{"formula": "Ni7Hf", "sg": "P-6m2, hexagonal", "xc": "vdW-DF2", "near-Fermi-level density of states (DOS, window half-width ≈ 0.2 eV) [states/eV per atom]": 1.672, "spin polarization around the Fermi energy [%]": -23.29, "maximum site-projected spin moment [Bohr magnetons]": 0.144}
{"formula": "NiCoCu6", "sg": "P-6m2, hexagonal", "xc": "LDA (VWN)", "near-Fermi-level density of states (DOS, window half-width ≈ 0.2 eV) [states/eV per atom]": 0.604, "maximum site-projected spin moment [Bohr magnetons]": 1.563}
{"formula": "AlIn4P4Sb", "sg": "Imm2, orthorhombic", "case": "+1.5% biaxial strain in the (001) plane", "xc": "r2SCAN", "computed bandgap energy [eV]": 0.7}
{"formula": "Al3B3Sb4As2", "sg": "P3m1, trigonal", "case": "-2.4% biaxial strain in the (0001) plane", "xc": "r²SCAN+SOC", "cell volume per atom [Å^3/atom]": 21}